Calculated properties

| Compound | Symmetry | Functional | Result |
|---|---|---|---|
| Y2Tl2Te3Se | P3m1 | r2SCAN+rVV10 | energy separation between the two highest valence bands 0.54 eV |
| CaIr3Si7 | R-3c | DFT (r2SCAN) | orbital-resolved DOS at EF for Ca 3d (eV⁻¹ per Ca atom) 0.18; orbital-resolved DOS at EF for Ir 5d (eV⁻¹ per Ir atom) 0.17; orbital-resolved DOS at EF for Si 3p (eV⁻¹ per Si atom) 0.20 |